Task: estimate the PBE0-D3(BJ)//ωB97X-D3(BJ) result for the gas-phase dissociative electron attachment e⁻ + SiMe3(NH2) → SiMe3 + NH2⁻ (remark: not checked against measurements).
Answer: 0 K thermochemical limit for the reaction 3.90 eV

Q: What does ωB97M-V//ωB97X-D3(BJ) give for the gas-phase dissociative electron attachment e⁻ + SiMeBr2 → SiBr2⁻ + CH3 (remark: not checked against measurements)?
A: The 0 K thermochemical limit for the reaction is 0.60 eV.

Task: estimate the CCSD(T)//ωB97X-D3(BJ) result for the electron-impact fragmentation of SnH2(OH2) gas into the cation SnH(OH2)⁺ and the atomic anion H⁻ (remark: not checked against measurements).
Answer: 0 K thermochemical limit for the reaction 8.24 eV

Task: estimate the r2SCAN-D4//ωB97X-D3(BJ) result for the gas-phase dissociative ionization e⁻ + MoO(Me-amd)2 → MoO(Me-amd) + Me-amd⁺ (rearranged) + 2 e⁻ (Me-amd: N,N'-dimethylacetamidinato) (remark: not checked against measurements).
Answer: 0 K thermochemical limit for the reaction 12.62 eV

Q: What does CCSD(T)//ωB97X-D3(BJ) give for the gas-phase dissociative electron attachment e⁻ + SbOF3 → SbF3 + O⁻ (remark: not checked against measurements)?
A: The 0 K thermochemical limit for the reaction is 0.73 eV.

Task: estimate the r2SCAN-D4//ωB97X-D3(BJ) result for the gas-phase ion-pair formation e⁻ + Ru(OMe)3 → Ru(OMe)2⁻ + OCH3⁺ (rearranged) + e⁻ (remark: not checked against measurements).
Answer: 0 K thermochemical limit for the reaction 8.98 eV

Task: estimate the ωB97M-V//ωB97X-D3(BJ) result for the gas-phase dissociative ionization e⁻ + B(CF3)Cl2 → BCl2 + CF3⁺ + 2 e⁻ (remark: not checked against measurements).
Answer: 0 K thermochemical limit for the reaction 13.32 eV

Task: estimate the B2GP-PLYP-D3(BJ)//ωB97X-D3(BJ) result for the gas-phase EI fragmentation pathway ZrCl4(C2H4) + e⁻ → [ZrCl4]⁺ + C2H4 + 2e⁻ (remark: not checked against measurements).
Answer: 0 K thermochemical limit for the reaction 11.54 eV